First-principles data

crystal	system	theory	remark	thermochemical onset at 0 K [eV]
gas-phase dissociative ionization e⁻ + GeMeCl2 → GeMeCl + Cl⁺ + 2 e⁻	-	PBE0-D3(BJ)//ωB97X-D3(BJ)	not checked against measurements	15.69
the gas-phase dissociative electron attachment e⁻ + CH2(SiH3)2 → CH2SiH3⁻ + SiH3	parent molecule: 1,3-disilapropane	r2SCAN-D4//ωB97X-D3(BJ)	not checked against measurements	2.55
dissociative electron ionisation of an isolated InH(NH₂) molecule into In(NH₂)⁺, atomic hydrogen and 2 outgoing electrons	-	B2GP-PLYP-D3(BJ)//ωB97X-D3(BJ)	not checked against measurements	8.78
gas-phase dissociative ionization e⁻ + Al(OEt) → Al⁺ + OEt + 2 e⁻	-	r2SCAN-D4//ωB97X-D3(BJ)	not checked against measurements; a structure keeps a stray imaginary mode	10.93
the gas-phase dissociative electron attachment e⁻ + C2F6 → C2F5⁻ + F	parent molecule: hexafluoroethane	PBE0-D3(BJ)//ωB97X-D3(BJ)	not checked against measurements	3.56
the gas-phase ion-pair formation e⁻ + SnMe → Sn⁺ + CH3⁻ + e⁻	-	r2SCAN-D4//ωB97X-D3(BJ)	not checked against measurements	9.49
gas-phase ion-pair formation e⁻ + SiMe2(NiPr2) → SiMe(NiPr2)⁺ + CH3⁻ + e⁻	-	PBE0-D3(BJ)//ωB97X-D3(BJ)	not checked against measurements	9.28
electron-impact ion-pair formation from gas-phase GaHCl₂ giving GaHCl⁺ and Cl⁻	-	PBE0-D3(BJ)//ωB97X-D3(BJ)	not checked against measurements	8.33